- amorphous In-Zn mixed oxide with a molar In-to-Zn ratio of 1:2, O atom (of a hydroxyl; neighbours In at 2.11 Å (which has 4 O), In at 2.18 Å (6 O); H at 0.992 Å; 0.99 Å from the defect) at an O vacancy holding two H (charge +2; as one H on metal and a hydroxyl; the missing O was bonded to 2 In and 2 Zn; nearest metals Zn at 1.9 Å, In at 2.0 Å, In at 2.3 Å, Zn at 3.0 Å and Zn at 3.5 Å): r2SCAN ΔSCF (remark: a learned potential made the glass; without the cell's charged background, about 0.2 eV higher per unit of positive charge) XPS chemical shift ΔEb of the O 1s level relative to its mean in the defect-free film 1.11 eV
- Si(001) with an overlayer of SiO₂ (model 3), O atom (bonded to 2 Si at 1.64 to 1.65 Å with an angle of 141°; 0.4 Å into the Si from the interface) in a stack: r2SCAN ΔSCF on HSE06 geometries (remark: atoms' shifts narrowly missed their lab check; one small model of the interface; includes this model's interface dipole) O 1s chemical shift from the average binding energy in the bulk-like region of the amorphous SiO₂ -1.37 eV